[r2SCAN meta-GGA] amorphous InGaZnO4, Zn atom (neighbours O at 1.95, 1.99, 1.99 and 2.22 Å; nearest metal Ga at 3.03 Å; 2.03 Å from the defect) at an O vacancy (charge +1; the missing O was bonded to 1 In, 1 Ga and 2 Zn; nearest metals Ga at 1.9 Å, Zn at 2.0 Å, In at 2.5 Å, Zn at 2.6 Å and Zn at 3.3 Å) (remark: a learned potential made the glass; it may ionize in a larger cell; this form is never the stable one in HSE06): spin-up minus spin-down s-electron count in the atomic PAW sphere = 0.015 electrons, p contribution to the atom's net spin in its projector augmented-wave (PAW) sphere = 0.014 electrons, d spin density integrated over the atom's PAW sphere = 0.008 electrons
[r2SCAN meta-GGA] In-Ga-Zn oxide (amorphous, 5:1:6 metal atomic ratio), O atom (neighbours Zn at 1.90 Å (which has 3 O), Zn at 2.00 Å (4 O), In at 2.05 Å (4 O); 2.77 Å from the defect) at an O vacancy holding one H (charge 0; as H on metal; the missing O was bonded to 1 In and 3 Zn; nearest metals Zn at 1.9 Å, Zn at 2.0 Å, In at 2.2 Å, Zn at 2.2 Å and Zn at 3.1 Å) (remark: a learned potential made the glass; it may ionize in a larger cell; this form is never the stable one in HSE06): spin-up minus spin-down s-electron count in the atomic PAW sphere = 0.006 electrons, p contribution to the atom's net spin in its projector augmented-wave (PAW) sphere = 0.017 electrons
[LAK on r²SCAN geometries] amorphous In-Ga-Zn oxide (In:Ga:Zn = 2:1:2), O atom (neighbours Ga at 1.83 Å (which has 5 O), Zn at 1.88 Å (4 O), In at 2.12 Å (6 O); 2.44 Å from the defect) at interstitial H (charge 0; as H on metal; nearest metals Zn at 1.7 Å, Zn at 2.0 Å, In at 3.1 Å, Ga at 3.1 Å and Zn at 3.3 Å) (remark: a learned potential made the glass; the structure isn't a minimum in HSE06; this form is never the stable one in HSE06): spin-up minus spin-down s-electron count in the atomic PAW sphere = 0.006 electrons, p contribution to the atom's net spin in its projector augmented-wave (PAW) sphere = 0.154 electrons
[LAK on r²SCAN geometries] a-Ga-Zn-O (cation ratio Ga:Zn = 1:2), Ga atom (neighbours O at 1.82, 1.83 and 1.87 Å; nearest metal Zn at 2.84 Å; 1.81 Å from the defect) with the most spin in its sphere at an O vacancy (charge +1; the missing O was bonded to 2 Ga and 2 Zn; nearest metals Zn at 1.7 Å, Ga at 1.8 Å, Ga at 2.2 Å, Zn at 2.9 Å and Ga at 3.6 Å) (remark: a learned potential made the glass; this form is never the stable one in HSE06): spin-up minus spin-down s-electron count in the atomic PAW sphere = 0.058 electrons, p contribution to the atom's net spin in its projector augmented-wave (PAW) sphere = 0.080 electrons, d spin density integrated over the atom's PAW sphere = 0.015 electrons
[HSE06 on r²SCAN geometries] In-Ga-Zn oxide (amorphous, 1:3:6 metal atomic ratio), O atom (neighbours Ga at 1.82 Å (which has 4 O), Zn at 2.00 Å (5 O), In at 2.19 Å (5 O); 2.64 Å from the defect) at an O vacancy (charge +1; the missing O was bonded to 1 Ga and 2 Zn; nearest metals Zn at 1.7 Å, Ga at 1.7 Å, Zn at 2.3 Å, Zn at 2.6 Å and Ga at 3.3 Å) (remark: a learned potential made the glass; this form is never the stable one in HSE06): spin-up minus spin-down s-electron count in the atomic PAW sphere = 0.004 electrons, p contribution to the atom's net spin in its projector augmented-wave (PAW) sphere = 0.044 electrons
[HSE06 on r²SCAN geometries] a-In-Ga-O (cation ratio In:Ga = 1:5), In atom (neighbours O at 2.05, 2.12, 2.14, 2.19, 2.42 and 2.52 Å; nearest metal Ga at 2.95 Å; 4.65 Å from the defect) at an O vacancy (charge +1; the missing O was bonded to 3 Ga; nearest metals Ga at 1.7 Å, Ga at 1.8 Å, Ga at 2.3 Å, Ga at 2.7 Å and Ga at 3.4 Å) (remark: a learned potential made the glass; the structure isn't a minimum in HSE06; this form is never the stable one in HSE06): spin-up minus spin-down s-electron count in the atomic PAW sphere = 0.002 electrons, p contribution to the atom's net spin in its projector augmented-wave (PAW) sphere = 0.002 electrons, d spin density integrated over the atom's PAW sphere = 0.001 electrons
[HSE06 on r²SCAN geometries] amorphous In-Ga-Zn oxide (In:Ga:Zn = 2:3:1), In atom (neighbours O at 2.11, 2.14, 2.31, 2.41 and 2.57 Å; nearest metal Zn at 3.01 Å; 1.86 Å from the defect) with the most spin in its sphere at an O vacancy (charge +1; the missing O was bonded to 2 In, 1 Ga and 1 Zn; nearest metals In at 1.9 Å, Zn at 2.2 Å, In at 2.4 Å, Ga at 2.6 Å and Ga at 3.7 Å) (remark: a learned potential made the glass; it may ionize in a larger cell; this form is never the stable one in HSE06): spin-up minus spin-down s-electron count in the atomic PAW sphere = 0.221 electrons, p contribution to the atom's net spin in its projector augmented-wave (PAW) sphere = 0.073 electrons, d spin density integrated over the atom's PAW sphere = 0.002 electrons
[HSE06 on r²SCAN geometries] In-Ga-Zn oxide (amorphous, 2:1:1 metal atomic ratio), In atom (neighbours O at 2.10, 2.13, 2.15, 2.22 and 2.23 Å; nearest metal Ga at 2.99 Å; 4.42 Å from the defect) at an O vacancy (charge +1; the missing O was bonded to 3 In; nearest metals In at 1.8 Å, In at 2.1 Å, In at 2.3 Å, In at 3.1 Å and Ga at 3.3 Å) (remark: a learned potential made the glass; it may ionize in a larger cell; this form is never the stable one in HSE06): spin-up minus spin-down s-electron count in the atomic PAW sphere = 0.012 electrons, p contribution to the atom's net spin in its projector augmented-wave (PAW) sphere = 0.007 electrons, d spin density integrated over the atom's PAW sphere = 0.001 electrons
[r2SCAN meta-GGA] In-Ga-Zn oxide (amorphous, 1:2:1 metal atomic ratio), In atom (neighbours O at 2.03, 2.10, 2.13, 2.23 and 2.31 Å; nearest metal Ga at 2.86 Å; 4.9 Å from the defect) at an O vacancy holding one H (charge 0; as H on metal; the missing O was bonded to 1 In and 2 Ga; nearest metals Ga at 1.9 Å, In at 2.1 Å, Ga at 2.6 Å, Zn at 2.7 Å and In at 3.3 Å) (remark: a learned potential made the glass; this form is never the stable one in HSE06): spin-up minus spin-down s-electron count in the atomic PAW sphere = 0.003 electrons, p contribution to the atom's net spin in its projector augmented-wave (PAW) sphere = 0.003 electrons, d spin density integrated over the atom's PAW sphere = 0.001 electrons
[r2SCAN meta-GGA] Ga₂O₃ in the amorphous phase, Ga atom (neighbours O at 1.83, 1.86 and 1.91 Å; nearest metal Ga at 2.74 Å; 1.73 Å from the defect) with the most spin in its sphere at an O vacancy (charge +1; the missing O was bonded to 3 Ga; nearest metals Ga at 1.7 Å, Ga at 1.7 Å, Ga at 1.8 Å, Ga at 3.7 Å and Ga at 3.7 Å) (remark: a learned potential made the glass; this form is never the stable one in HSE06): spin-up minus spin-down s-electron count in the atomic PAW sphere = 0.076 electrons, p contribution to the atom's net spin in its projector augmented-wave (PAW) sphere = 0.088 electrons, d spin density integrated over the atom's PAW sphere = 0.015 electrons
[LAK on r²SCAN geometries] In-Ga-Zn oxide (amorphous, 4:2:3 metal atomic ratio), In atom (neighbours O at 2.07, 2.09, 2.14, 2.24 and 2.28 Å; nearest metal In at 3.23 Å; 2.23 Å from the defect) at an O vacancy holding one H (charge 0; as H on metal; the missing O was bonded to 1 In, 1 Ga and 2 Zn; nearest metals In at 1.7 Å, In at 2.2 Å, In at 2.3 Å, Zn at 2.9 Å and Ga at 3.4 Å) (remark: a learned potential made the glass; this form is never the stable one in HSE06): spin-up minus spin-down s-electron count in the atomic PAW sphere = 0.000 electrons, p contribution to the atom's net spin in its projector augmented-wave (PAW) sphere = 0.004 electrons, d spin density integrated over the atom's PAW sphere = 0.007 electrons
[r2SCAN meta-GGA] In-Ga-Zn oxide (amorphous, 1:3:2 metal atomic ratio), Ga atom (neighbours O at 1.86, 1.88, 1.88 and 1.94 Å; nearest metal Ga at 3.04 Å; 3.99 Å from the defect) at an O vacancy holding one H (charge 0; as H on metal; the missing O was bonded to 1 Ga and 3 Zn; nearest metals Zn at 1.4 Å, Ga at 1.8 Å, Ga at 3.2 Å, Zn at 3.4 Å and Ga at 3.6 Å) (remark: a learned potential made the glass; this form is never the stable one in HSE06): spin-up minus spin-down s-electron count in the atomic PAW sphere = 0.003 electrons, p contribution to the atom's net spin in its projector augmented-wave (PAW) sphere = 0.002 electrons, d spin density integrated over the atom's PAW sphere = 0.000 electrons